Simulation summary

LAK on r²SCAN geometries run on amorphous InGaZnO4 (cooled at 270 K/ps), O atom (bonded to 1 In, 1 Ga and 1 Zn at 1.85 to 2.07 Å), defect-free, quenched sample 5 (remark: such values missed their lab check; a learned potential made the glass) finished: ¹⁷O quadrupole coupling constant (C_Q) = 4.10 MHz